GGA-PBEsol gives Ga4AlSb5 (I-4) a volume of 28.7 Å³/atom. PET-MAD-S 1.6 (machine-learned potential) predicts that AgScS2 (P3m1, trigonal) has an energy of formation of -1.46 eV/atom.